Calculated properties

K2WBr5Cl (space group I4mm) / DFT (PBEsol) (remark: doubtful: it includes the strain energy of another functional's geometry) / mixing energy relative to K₂WCl₆ and K₂WBr₆ in the Fm3̄m structure: 2.303 meV atom⁻¹